Q: What does transition-state theory on HSE06-D3(BJ)//r2SCAN+rVV10 give for the reaction O-H* + HfCp2Me2 → O-Hf(C5H5)2Me* + CH4 (HfCp2Me2 = bis(cyclopentadienyl)dimethylhafnium) at a full inhibitor layer of trimethoxy(propyl)silane (bound by Si(nPr)(OMe)3 + H* → SiC5H13O2* + CH4O; 2.8 per nm²), less one molecule per cell, on amorphous SiO2 surface bearing 4.1 OH groups per nm² (at a gas pressure of 10 Pa, in a 1.45 nm² simulation cell) (remark: not checked against measurements; one patch of a glass that a learned potential made; the slab has a lower form; with estimated vibrations)?
A: The common logarithm of the net per-site reaction rate in s⁻¹ at 150 °C, competition from other reactions ignored is -5.4, the common logarithm of the net per-site reaction rate in s⁻¹ at 250 °C, competition from other reactions ignored is -4.9 and the common logarithm of the net per-site reaction rate in s⁻¹ at 350 °C, competition from other reactions ignored is -4.6.

Task: estimate the transition-state theory on r2SCAN+rVV10 result for the reaction Ru(EtCp)2 → C14H17Ru* + H* (by C-H scission; Ru(EtCp)2 = bis(ethylcyclopentadienyl)ruthenium) at a full inhibitor layer of trichloro(propyl)silane (bound by Si(nPr)Cl3 → SiC3H7Cl* + 2 Cl*; 1.3 per nm²), less one molecule per cell, on clean Ru(0001) (at a gas pressure of 10 Pa, in a 1.57 nm² simulation cell) (remark: not checked against measurements; assumes that the H is carried off; with estimated vibrations).
Answer: common logarithm of the net per-site reaction rate in s⁻¹ at 150 °C, competition from other reactions ignored 4.2, common logarithm of the net per-site reaction rate in s⁻¹ at 250 °C, competition from other reactions ignored 4.1 and common logarithm of the net per-site reaction rate in s⁻¹ at 350 °C, competition from other reactions ignored 4.1

Q: What does transition-state theory on optB88-vdW//r2SCAN+rVV10 give for the reaction N-H* + Mo(NMe2)4 → N-Mo(NMe2)3* + HNMe2 (Mo(NMe2)4 = tetrakis(dimethylamido)molybdenum) at a full inhibitor layer of acetylacetone (enol) (bound by Hacac + NH2* → C5H7O2* + NH3; 3.4 per nm²) on amorphous Si3N4 with 4.3 NH2 and 4.3 NH per nm² (1.16 nm² cell, gas at 10 Pa) (remark: not checked against measurements; from a constrained structure, not a true saddle; its edge-sharing tetrahedra may be unusually reactive; its electronic state is in doubt; one patch of a glass that a learned potential made; the final products' energy is unknown; the slab has a lower form; with estimated vibrations)?
A: The common logarithm of the net per-site reaction rate in s⁻¹ at 150 °C, competition from other reactions ignored is -77.2, the common logarithm of the net per-site reaction rate in s⁻¹ at 250 °C, competition from other reactions ignored is -63.0 and the common logarithm of the net per-site reaction rate in s⁻¹ at 350 °C, competition from other reactions ignored is -53.3.

Task: estimate the transition-state theory on ωB97M-V//r2SCAN+rVV10 result for the reaction O-H* + Ru(tmm)(CO)3 → O-Ru(CO)3(tmm·H)* (Ru(tmm)(CO)3 = tricarbonyl(trimethylenemethane)ruthenium) at a full inhibitor layer of butanethiol (bound by BuSH + OH* → C4H9S* + H2O; 3.3 per nm²) on amorphous HfO2 with 6.7 OH per nm² (1.19 nm² cell, gas at 10 Pa) (remark: not checked against measurements; from a constrained structure, not a true saddle; one patch of a glass that a learned potential made; the product can fall back, so it assumes a further step that takes 1 s; the true top may be higher; with estimated vibrations).
Answer: common logarithm of the net per-site reaction rate in s⁻¹ at 150 °C, competition from other reactions ignored -25.8, common logarithm of the net per-site reaction rate in s⁻¹ at 250 °C, competition from other reactions ignored -23.5 and common logarithm of the net per-site reaction rate in s⁻¹ at 350 °C, competition from other reactions ignored -22.0

Q: What does transition-state theory on rev-vdW-DF2//r2SCAN+rVV10 give for the reaction Mo(PhEt)2 → C16H19Mo* + H* (by C-H scission; Mo(PhEt)2 = bis(ethylbenzene)molybdenum) at a full inhibitor layer of (dimethylamino)trimethylsilane (bound by SiMe3(NMe2) → SiC5H14N* + ½ H2; 2.0 per nm²), less one molecule per cell, on clean W(110) (at a gas pressure of 10 Pa, in a 1.48 nm² simulation cell) (remark: not checked against measurements; a structure isn't fully relaxed; with estimated vibrations)?
A: The common logarithm of the net per-site reaction rate in s⁻¹ at 150 °C, competition from other reactions ignored is 4.2, the common logarithm of the net per-site reaction rate in s⁻¹ at 250 °C, competition from other reactions ignored is 4.1 and the common logarithm of the net per-site reaction rate in s⁻¹ at 350 °C, competition from other reactions ignored is 4.1.

Task: estimate the transition-state theory on optB88-vdW//r2SCAN+rVV10 result for the reaction WCl4* + H2 → WHCl3* + HCl on amorphous Al2O3 with 7.2 OH per nm², carrying the product of O-H* + WCl5 → O-WCl4* + HCl (1.11 nm² cell, gas at 10 Pa) (remark: not checked against measurements; one patch of a glass that a learned potential made; the precursor's own reaction is doubtful; the slab has a lower form).
Answer: common logarithm of the net per-site reaction rate in s⁻¹ at 150 °C, competition from other reactions ignored -10.0, common logarithm of the net per-site reaction rate in s⁻¹ at 250 °C, competition from other reactions ignored -7.6, common logarithm of the net per-site reaction rate in s⁻¹ at 350 °C, competition from other reactions ignored -6.0 and common logarithm of the net per-site reaction rate in s⁻¹ at 450 °C, competition from other reactions ignored -4.8